Simulation summary

- In₂AlSb₂As (Imm2), (010) face, t_film = 19.9 Å: r2SCAN (remark: doubtful: it includes the strain energy of another functional's geometry) surface energy 0.47 J/m²
- Co₂Pd (P-3m1), (11-20) face, t_film = 3.9 Å: MEAM (force field) surface energy 2.05 J/m²
- CoPtSi₄ (R-3m), (11-20) face, t_film = 7.8 Å: r2SCAN (remark: doubtful: it includes the strain energy of another functional's geometry) surface energy 1.56 J/m²
- rhombohedral lanthanum gallate, (11-20) face, t_film = 8.4 Å: PBE surface energy 0.88 J/m²
- FePt (R-3m), (11-20) surface, 4.0 Å film: MEAM (force field) surface energy 2.56 J/m²
- Zn₃SeTe₂ (P3m1), (11-20) face, t_film = 8.4 Å: PBEsol surface energy 0.31 J/m²
- YAl₂Ge₂ (P-3m1), (11-20) face, t_film = 6.4 Å: PBEsol surface energy 1.05 J/m²
- MgZrRuIn (P4mm), (110) surface, 4.6 Å film: PBEsol surface energy 1.38 J/m²
- TiGeO₄ (P-42₁m), (001) face, t_film = 5.9 Å: SevenNet-l3i5 (machine-learned potential) surface energy 0.77 J/m²
- TiMoN₂ (P-3m1), (10-10) face, t_film = 7.4 Å: PET-OMAD-S (machine-learned potential) surface energy 2.02 J/m²
- cubic cadmium telluride (F-43m), (110) face, t_film = 13.9 Å: PET-OMAD-S (machine-learned potential) surface energy 0.26 J/m²
- Al₅AsSb₄ (R3m), (11-20) face, t_film = 4.3 Å: PBEsol surface energy 0.53 J/m²
- Hf₂TiCN₂ (I4/mmm), (001) face, t_film = 13.7 Å: PBE surface energy 0.96 J/m²
- Al₂CS (R3m), (11-20) face, t_film = 5.2 Å: r2SCAN surface energy 1.46 J/m²
- Ge₃Si₂C (Imm2), (100) face, t_film = 9.1 Å: LDA surface energy 1.26 J/m²
- KLiZnS₂ (I-4m2), (100) face, t_film = 7.8 Å: PBEsol surface energy 0.46 J/m²
- In (indium) (Im-3m), (111) face, t_film = 5.5 Å: PBE (remark: doubtful) surface energy 0.33 J/m²; vs experiment: In (phase not stated): mean surface energy = 0.674 J/m² (high temperature, printed temperature unit doubtful)
- L10 titanium aluminide, (110) face, t_film = 12.0 Å: SevenNet-l3i5 (machine-learned potential) surface energy 1.52 J/m²
- zinc-blende gallium bismuthide, (110) face, t_film = 13.4 Å: PBEsol surface energy 0.43 J/m²
- Fe₃Ge (Pm-3m), (111) face, t_film = 8.3 Å: PBEsol surface energy 1.85 J/m²
- Zr₃Si (P4₂/n), (110) face, t_film = 7.7 Å: r2SCAN surface energy 1.83 J/m²
- TiWNi₄ (C2/m), (100) face, t_film = 3.9 Å: revPBE (remark: doubtful: it includes the strain energy of another functional's geometry) surface energy 2.49 J/m²
- fcc copper, (001) face, t_film = 19.6 Å: PBEsol surface energy 1.84 J/m²; vs experiment: Cu (Fm-3m): mean surface energy = 1.67 J/m² (solid-vapour, used for boundary data at 1065 C)
- ThPd2Si2 (I4/mmm), (100) surface, 10.4 Å film: LDA surface energy 1.94 J/m²
- InAlAsSb (P3m1), (11-20) face, t_film = 13.0 Å: PET-OMAD-S (machine-learned potential) surface energy 0.50 J/m²
- orthorhombic Ag₃Sn, (100) face, t_film = 9.8 Å: SevenNet-l3i5 (machine-learned potential) surface energy 0.52 J/m²
- Ga3Al2As5 (R3m), (11-20) surface, 8.1 Å film: PBE+D3(BJ) (remark: doubtful: it includes the strain energy of another functional's geometry) surface energy 0.88 J/m²
- TaW (Cmmm), (100) surface, 9.7 Å film: MACE-MPA-0 (machine-learned potential) surface energy 3.26 J/m²
- PdNi (P-6m2), (11-20) face, t_film = 5.3 Å: MACE-MPA-0 (machine-learned potential) surface energy 1.61 J/m²
- Ru₂NiSi₆ (Immm), (100) face, t_film = 5.8 Å: PBE surface energy 1.26 J/m²
- zinc-blende copper(I) chloride, (110) face, t_film = 7.7 Å: PET-MAD-S 1.6 (machine-learned potential) surface energy 0.06 J/m²
- Ca₂ZnSn (Amm2), (010) face, t_film = 6.5 Å: LDA (remark: doubtful: it includes the strain energy of another functional's geometry) surface energy 0.75 J/m²